Computed values

PBEsol gives ordered In0.6Al0.4P (space group R-3m, no. 166) a N(E) within ~0.2 eV of E_F of 0.454 states/eV per atom.
r2SCAN predicts that AuSrP (space group I-4m2, no. 119) has a N(E) within ~0.2 eV of E_F of 0.150 states/eV per atom, a G_Hill of 34.35 GPa, a modulus of elasticity (Hill average) of 88.93 GPa, an elastic tensor component C11 of 125.0 GPa, an elastic tensor component C12 of 37.35 GPa and an elastic tensor component C13 of 44.52 GPa.
r2SCAN gives Sn3Si6C (space group Imm2, no. 44) (biaxially strained by +1% in the (001) plane, cell otherwise fixed) (remark: doubtful: the k-mesh, or the interpolation on it, may be too coarse) a N(E) within ~0.2 eV of E_F of 0.129 states/eV per atom.
PBEsol gives Al2CuPt (space group Imm2, no. 44) a N(E) within ~0.2 eV of E_F of 0.354 states/eV per atom and an avg. Fermi velocity v_F of 7.400 10⁵ m/s.
LDA gives Co3MnHf2 (space group R-3m, no. 166) ((0001) in-plane biaxial strain of -1.5%) a N(E) within ~0.2 eV of E_F of 1.099 states/eV per atom, a DOS spin polarization near E_F of 4.63 % and a largest local magnetic moment (spin contribution) of 1.223 Bohr magnetons.
HSE06 gives CoFe3Si4 (space group R3, no. 146) a N(E) within ~0.2 eV of E_F of 0.140 states/eV per atom, a DOS spin polarization near E_F of 85.98 % and a largest local magnetic moment (spin contribution) of 1.852 Bohr magnetons.
r2SCAN+rVV10 gives Rh2RuHf3 (space group P4/mmm, no. 123) (at a pressure of 16 GPa) a N(E) within ~0.2 eV of E_F of 0.632 states/eV per atom.
HSEsol predicts that PdNiPt2Ge2 (space group P-4m2, no. 115) has a N(E) within ~0.2 eV of E_F of 0.100 states/eV per atom.
PBEsol predicts that Y6Mg2N (space group Fm-3m, no. 225) has a N(E) within ~0.2 eV of E_F of 1.193 states/eV per atom, a G_Hill of 33.11 GPa, a modulus of elasticity (Hill average) of 82.18 GPa, an elastic tensor component C11 of 85.21 GPa, an elastic tensor component C12 of 36.75 GPa and an elastic tensor component C44 of 40.81 GPa.
HSE06 gives Al2Ru3B2 (space group Cmmm, no. 65) a N(E) within ~0.2 eV of E_F of 0.207 states/eV per atom.
PBEsol+SOC predicts that GaWBr6 (space group F-43m, no. 216) has a N(E) within ~0.2 eV of E_F of 0.768 states/eV per atom.
r2SCAN predicts that Cu4AgRh3 (space group P2/m, no. 10) has a N(E) within ~0.2 eV of E_F of 0.771 states/eV per atom.
r2SCAN+rVV10 predicts that CoRu5Nb2 (space group Pmmm, no. 47) has a N(E) within ~0.2 eV of E_F of 1.050 states/eV per atom.
SCAN+rVV10 predicts that Cr4ScC4 (space group I4/m, no. 87) (uniaxially strained by +1% along [110]) has a N(E) within ~0.2 eV of E_F of 0.726 states/eV per atom.
LAK predicts that Hf2InN (space group R3m) has a N(E) within ~0.2 eV of E_F of 0.341 states/eV per atom and an avg. Fermi velocity v_F of 5.410 10⁵ m/s.
PBEsol gives AgPd2RhMg4 (space group R-3m, no. 166) a N(E) within ~0.2 eV of E_F of 0.436 states/eV per atom.